Simulation summary

Task: estimate the r2SCAN result for the nickel interstitial in monoclinic hafnium oxide [P2_1/c] (charge 0) (remark: such values missed their lab check, which had only other elements; the frozen core may make Hf's shifts 10 to 20% too large).
Answer: initial-state ΔEB(Hf 4f), defective minus perfect crystal, for a single atom 2.6 Å from the defect centre (lower signed value of 2 site types there) -0.21 eV, initial-state chemical shift of the hafnium 4f binding energy, referenced to the perfect lattice, for the atom with the higher value of 2 distinct kinds lying 2.6 Å from the centre of the defect -0.03 eV, Hf 4f EB(defective) − EB(pristine), initial state only, single atom, 3rd highest value of 3 kinds of site at 2.7 Å from the defect centre -0.14 eV, initial-state ΔEB(Hf 4f) w.r.t. perfect crystal (one atom at r = 2.7 Å from defect center, 2nd highest value of 3 site types at this r) -0.07 eV, initial-state Hf 4f BE shift vs. pristine bulk (one atom at 2.7 Å from the defect center, highest-valued of 3 distinct environments there) 0.01 eV and initial-state Hf 4f core-level binding energy shift relative to the pristine crystal for an atom 3.0 Å from the defect center 0.16 eV